## KSn2 (P-3m1)
DFT (r2SCAN) results
energy of formation: -0.22 eV/atom

## monoclinic Hf2Sb3Te (Cm, no. 8)
DFT (r2SCAN) results
energy of formation: -0.57 eV/atom

## MgFe2Mo2O8Cl2 (C2/m)
DFT (r2SCAN) results
energy of formation: -1.97 eV/atom

## Rb3Ga2As2 (R-3m)
vdW-DF-cx results
energy of formation: -0.22 eV/atom

## cubic Pt6SrP2 (Pa-3, no. 205)
DFT (r2SCAN) results
energy of formation: -0.75 eV/atom

## Ag2BeGeO4 (Pc)
DFT (r2SCAN) results
energy of formation: -1.46 eV/atom

## orthorhombic Y2Te3 (Fddd, no. 70)
DFT (r2SCAN) results
energy of formation: -1.70 eV/atom

## monoclinic Ti2Si2O7 (C2/m, no. 12)
r2SCAN+U+rVV10 results
energy of formation: -3.14 eV/atom